amorphous multicomponent oxide with In, Ga and Zn cations in a mole ratio of 2:1:3, Zn atom (bonded to 4 O; 3.91 Å from the defect) at an O vacancy with one H 3.6 Å away (charge -1; as H on metal; the missing O was bonded to 1 In, 2 Ga and 1 Zn; the metals nearest to the vacant site are Ga at 1.3 Å, In at 1.7 Å, Zn at 2.7 Å, Ga at 3.1 Å and Zn at 3.3 Å)
functional: LAK on r2SCAN geometries
remark: such values missed their lab check; a learned potential made the glass; metals trap two of the electrons, and in HSE06 such forms are almost never as stable as charge +1
quadrupole coupling C_Q of ⁶⁷Zn: 38.9 MHz

amorphous ternary oxide containing gallium and zinc in a mole ratio of 5 to 1, Zn atom (bonded to 4 O; 2.78 Å from the defect) at an O vacancy holding one H (charge +1; as H on metal; the missing O was bonded to 3 Ga; nearest metals Ga at 1.8 Å, Ga at 1.8 Å, Ga at 2.0 Å, Zn at 2.9 Å and Ga at 3.0 Å)
functional: LAK on r2SCAN geometries
remark: such values missed their lab check; a learned potential made the glass; the sign means little, as η is near 1
quadrupole coupling C_Q of ⁶⁷Zn: -12.1 MHz

amorphous In-Ga-Zn oxide (In:Ga:Zn = 5:1:3), Zn atom (bonded to 4 O; 3.94 Å from the defect) at an O vacancy holding one H (charge +1; as H on metal; the missing O was bonded to 1 In, 1 Ga and 1 Zn; nearest metals Ga at 1.7 Å, Zn at 1.8 Å, In at 2.3 Å, Zn at 3.4 Å and In at 3.5 Å)
functional: DFT (r2SCAN)
remark: such values missed their lab check; a learned potential made the glass
quadrupole coupling C_Q of ⁶⁷Zn: -22.1 MHz
field-gradient asymmetry η: 0.74

amorphous ternary oxide containing indium and zinc in a mole ratio of 5 to 1, Zn atom (bonded to 4 O at 1.89 to 2.09 Å), pristine structure from quench run 7
functional: DFT (r2SCAN)
remark: such values missed their lab check; a learned potential made the glass
quadrupole coupling C_Q of ⁶⁷Zn: 24.8 MHz
field-gradient asymmetry η: 0.61

amorphous ternary oxide containing gallium and zinc in a mole ratio of 1 to 5, Zn atom (bonded to 4 O; 3.26 Å from the defect) at interstitial H (charge -1; as H on metal; nearest metals Zn at 1.7 Å, Zn at 1.7 Å, Ga at 2.9 Å, Zn at 3.2 Å and Zn at 3.2 Å)
functional: DFT (r2SCAN)
remark: such values missed their lab check; a learned potential made the glass; usually not the lowest form at this charge
quadrupole coupling C_Q of ⁶⁷Zn: 18.4 MHz
field-gradient asymmetry η: 0.43

amorphous Ga-Zn oxide (Ga:Zn = 1:2), Zn atom (bonded to 4 O; 2.44 Å from the defect) at interstitial H (charge -1; as a hydroxyl; nearest metals Ga at 2.4 Å, Zn at 2.4 Å, Zn at 2.5 Å, Zn at 2.6 Å and Zn at 2.7 Å)
functional: DFT (r2SCAN)
remark: such values missed their lab check; a learned potential made the glass; metals trap two of the electrons, and in HSE06 such forms are almost never as stable as charge +1
quadrupole coupling C_Q of ⁶⁷Zn: 30.4 MHz
field-gradient asymmetry η: 0.81

amorphous ternary oxide containing gallium and zinc in a mole ratio of 2 to 1, Zn atom (bonded to 4 O; to 5 O without the defect; 2.36 Å from the defect) at interstitial H (charge -1; as a hydroxyl; nearest metals Ga at 2.2 Å, Ga at 2.2 Å, Zn at 2.4 Å, Ga at 2.9 Å and Ga at 3.1 Å)
functional: DFT (r2SCAN)
remark: such values missed their lab check; a learned potential made the glass; metals trap two of the electrons
quadrupole coupling C_Q of ⁶⁷Zn: 23.1 MHz
field-gradient asymmetry η: 0.74

a-InGaZnO4 (cooling rate 270 K/ps), Zn atom (bonded to 4 O; 2.58 Å from the defect) at interstitial H (charge +1; as a hydroxyl; nearest metals Zn at 2.6 Å, In at 2.6 Å, In at 2.7 Å, Zn at 2.9 Å and Ga at 3.2 Å)
functional: DFT (r2SCAN)
remark: such values missed their lab check; a learned potential made the glass; includes a lasting rearrangement of the glass
quadrupole coupling C_Q of ⁶⁷Zn: -13.3 MHz
field-gradient asymmetry η: 0.55

amorphous ternary oxide containing gallium and zinc in a mole ratio of 1 to 1, Zn atom (bonded to 4 O at 1.91 to 2.01 Å), pristine structure from quench run 7
functional: DFT (r2SCAN)
remark: such values missed their lab check; a learned potential made the glass
quadrupole coupling C_Q of ⁶⁷Zn: 18.9 MHz
field-gradient asymmetry η: 0.25

amorphous multicomponent oxide with In, Ga and Zn cations in a mole ratio of 1:1:4, Zn atom (bonded to 5 O and 1 H; to 5 O without the defect; 1.78 Å from the defect) at interstitial H (charge -1; as H on metal; nearest metals Zn at 1.6 Å, Zn at 1.8 Å, Zn at 2.7 Å, Zn at 3.0 Å and Ga at 3.1 Å)
functional: LAK on r2SCAN geometries
remark: such values missed their lab check; a learned potential made the glass; usually not the lowest form at this charge
quadrupole coupling C_Q of ⁶⁷Zn: 21.8 MHz

amorphous ternary oxide containing indium and zinc in a mole ratio of 2 to 1, Zn atom (bonded to 3 O; to 4 O without the defect; 2.73 Å from the defect) at an O vacancy holding one H (charge +1; as H on metal; the missing O was bonded to 3 In and 1 Zn; nearest metals In at 2.3 Å, In at 2.4 Å, In at 2.4 Å, Zn at 2.7 Å and In at 2.9 Å)
functional: LAK on r2SCAN geometries
remark: such values missed their lab check; a learned potential made the glass; the structure isn't a minimum in HSE06; includes a lasting rearrangement of the glass
quadrupole coupling C_Q of ⁶⁷Zn: 54.6 MHz

amorphous multicomponent oxide with In, Ga and Zn cations in a mole ratio of 1:1:2, Zn atom (bonded to 5 O; 2.68 Å from the defect) at an O vacancy (charge +2; the missing O was bonded to 4 Zn; nearest metals Zn at 1.9 Å, Zn at 2.2 Å, Zn at 2.4 Å, Zn at 2.7 Å and Zn at 2.9 Å)
functional: DFT (r2SCAN)
remark: such values missed their lab check; a learned potential made the glass
quadrupole coupling C_Q of ⁶⁷Zn: 14.7 MHz
field-gradient asymmetry η: 0.80

amorphous multicomponent oxide with In, Ga and Zn cations in a mole ratio of 3:1:1, Zn atom (neighbours O at 1.93, 2.02 and 2.06 Å; H at 1.63 Å; nearest metal Zn at 3.20 Å; 1.63 Å from the defect) at an O vacancy holding one H (charge -1; as H on metal; the missing O was bonded to 2 In and 2 Zn; nearest metals Zn at 1.7 Å, In at 1.9 Å, Zn at 2.2 Å, In at 2.4 Å and Zn at 3.3 Å)
functional: HSE06 on r2SCAN geometries
remark: such values missed their lab check; a learned potential made the glass; it may ionize in a larger cell; metals trap two of the electrons, and in HSE06 such forms are almost never as stable as charge +1
quadrupole coupling C_Q of ⁶⁷Zn: -20.6 MHz
field-gradient asymmetry η: 0.34

amorphous ternary oxide containing indium and zinc in a mole ratio of 1 to 1, Zn atom (bonded to 5 O at 1.96 to 2.20 Å), pristine structure from quench run 5
functional: DFT (r2SCAN)
remark: such values missed their lab check; a learned potential made the glass
quadrupole coupling C_Q of ⁶⁷Zn: -15.2 MHz
field-gradient asymmetry η: 0.10

amorphous multicomponent oxide with In, Ga and Zn cations in a mole ratio of 5:1:6, Zn atom (bonded to 3 O; to 4 O without the defect; 1.66 Å from the defect) at an O vacancy (charge 0; the missing O was bonded to 1 In, 1 Ga and 2 Zn; nearest metals Ga at 1.4 Å, Zn at 1.6 Å, Zn at 1.7 Å, In at 2.7 Å and Zn at 3.3 Å)
functional: LAK on r2SCAN geometries
remark: such values missed their lab check; a learned potential made the glass
quadrupole coupling C_Q of ⁶⁷Zn: 14.7 MHz

amorphous In-Ga-Zn oxide (In:Ga:Zn = 2:3:1), Zn atom (bonded to 4 O; 3.00 Å from the defect) at interstitial H (charge -1; as H on metal; nearest metals Ga at 1.6 Å, In at 2.0 Å, Zn at 3.0 Å, Ga at 3.1 Å and In at 3.5 Å)
functional: LAK on r2SCAN geometries
remark: such values missed their lab check; a learned potential made the glass; usually not the lowest form at this charge; includes a lasting rearrangement of the glass
quadrupole coupling C_Q of ⁶⁷Zn: 28.7 MHz